Calculated properties

compound	system	method	remark	result
an extra Br atom in amorphous Ta2N	mean over cells, without zero-point energy	RPBE on rescaled r²SCAN geometries	not checked against measurements; a cell of the glass isn't fully settled; the settled glass's own saddles weren't calculated, which makes the barrier unsure; an unconverged hop may be higher; for H in metallic glasses such barriers are mostly above the measured ones; a learned potential made the glass	activation energy of permeation (per atom, from Br2 gas) 4.54 eV
added fluorine atom in amorphous Ru72B28	mean across simulation boxes, uncorrected for zero-point motion	RPBE on rescaled r²SCAN geometries	not checked against measurements; for H in metallic glasses such barriers are mostly above the measured ones; a learned potential made the glass	activation energy of permeation (per atom, from F2 gas) 1.87 eV
added nitrogen atom in amorphous Ta75Si25	one cell, TS of the lowest-barrier percolation pathway, neighbors Si–1.82 Å, Ta–2.12/2.14/2.36/2.44/2.65 Å, ZPE neglected	DFT-r2SCAN	not checked against measurements; for H in metallic glasses such barriers are mostly above the measured ones; a learned potential made the glass	activation energy of permeation (per atom, from N2 gas) -0.51 eV
added bromine atom in amorphous TiSi	in one cell, at the highest saddle of the easiest endless path, with nearby atoms Ti 2.42, Ti 2.52, Ti 2.55, Si 2.56, Ti 2.56, Si 2.77, Ti 2.77 Å away, without zero-point energy	PBEsol on rescaled r²SCAN geometries	not checked against measurements; an unconverged hop may be higher; the chain of hops may not join up in DFT; for H in metallic glasses such barriers are mostly above the measured ones; a learned potential made the glass	activation energy of permeation (per atom, from Br2 gas) 2.54 eV